DFT results

Compound	Space group	System	Functional	Remark	Surface energy γ [J m-2]
(110)-oriented Mg<sub>15</sub>BeSnSi<sub>15</sub>As<sub>24</sub>P<sub>8</sub> surface	#1	-	r²SCAN	-	0.8
antiperovskite Ca3PbO	Pm-3m	(110) surface	r²SCAN	may be polar	1.3